Calculated properties

When Hf4Zn2O (C2/m) is calculated with DFT (r2SCAN), the magnetization M is 0.00 μ_B/atom.

When potassium dititanate (C2/m) is calculated with DFT (r2SCAN), the magnetization M is 0.00 μ_B/atom.

We ran hybrid DFT (HSE06) on ErSiO (R-3m) (remark: 4f moments left out) and found that its magnetization M is 0.00 μ_B/atom.

We ran r²SCAN+rVV10 on GaF3 (R-3c) and found that its magnetization M is 0.00 μ_B/atom.